formula	symmetry	system	method	remark	result	experiment
tetragonal ZnNi3	I4/mmm, no. 139	using the NbNi3 cell parameters	PBEsol	-	average nearest-neighbor distance 2.538 Å; mean distance between the zinc site and the 12 closest atoms 2.562 Å	-
SrNiO3	P63mc	-	MS2	doubtful: it includes the strain energy of another functional's geometry	formation enthalpy -1.97 eV per atom	-
trigonal Ni2Cu2In5Bi	P3m1, no. 156	-	PBEsol	-	calculated band gap 0.00 eV	-
Ru7RhNi2	P3m1	-	PBEsol	-	calculated band gap 0.00 eV	-
RbSrSb	P63/mmc	-	SCAN+rVV10	-	formation enthalpy -0.86 eV per atom	-
orthorhombic Ca2Ni6Cu3Ag	Imm2, no. 44	+1.5% [001] uniaxial strain	MACE-MPA-0 (machine-learned potential)	-	elastic strain energy 1.262 meV/atom; stress along the uniaxial loading direction (positive for tension) 1.794 GPa	-
tetragonal Ca3Ga2O6	I4/mmm, no. 139	-2% [100] uniaxial strain	r2SCAN	-	length of lattice vector c 19.08 Å; ρ 4.362 g/cm^3; average nearest-neighbor distance 2.007 Å; shortest O–X distance (X in the first shell) 1.861 Å; longest O–X distance (X = first-shell neighbor) 1.947 Å; average Poisson strain 0.946 %	-
rhombohedral Sr2BiI	R-3m, no. 166	-	SevenNet-0 (machine-learned potential)	-	atomic volume 40.8 Å³ per atom	-
monoclinic CoPt2Ni8	C2/m, no. 12	-	PBEsol	-	average DOS within approximately ±0.4 eV of the Fermi level 1.380 states/eV per atom; spin polarisation near the Fermi level -57.51 %; maximum local spin moment 1.884 Bohr magnetons	-
rhombohedral indium sulfide	R-3c, no. 167	[11-20]–[1-100] shear strain: +5.4%	HSE06	-	calculated smallest valence-to-conduction band gap at the same k-point 1.640 eV; reciprocal of the direction-averaged inverse hole effective mass 0.615 m0; elastic strain energy 5.707 meV/atom; tangential stress 1.523 GPa	unstrained In2S3 (β, I41/amd): smallest direct gap 2.0 eV (300 K, optical)
monoclinic C16H28CuN2O2	C2/c, no. 15	biaxial ε∥ = -2.25%, (100) plane	r2SCAN+D4	-	maximum local spin moment 0.614 Bohr magnetons	-
Nb2Co3Zn2	R-3m	spins ferromagnetic	r2SCAN	-	total magnetic moment per atom 0.16 μB/atom	-
cubic Ta3NbFe4Co4Ga4	P-43m, no. 215	under 2 GPa	PBEsol	-	lattice constant a 5.844 Å; ρ 11.43 g/cm^3; average nearest-neighbor distance 2.528 Å; shortest Ta–X distance (X in the first shell) 2.529 Å; longest Ta–X distance (X = first-shell neighbor) 2.531 Å; relative volume change -0.840 %	-
monoclinic Zr2TiNbSi4	Pm, no. 6	-	r2SCAN	-	average DOS within approximately ±0.2 eV of the Fermi level 0.419 states/eV per atom	-
rhombohedral Sc4Ag2TlAl	R-3m, no. 166	-	HSE12s	-	average DOS within approximately ±0.2 eV of the Fermi level 0.450 states/eV per atom	-
monoclinic Ag2BiSbO4	C2, no. 5	using the K2BiSbO4 cell parameters	r2SCAN	-	average nearest-neighbor distance 2.058 Å; mean distance between the silver site and the 6 closest atoms 2.848 Å	-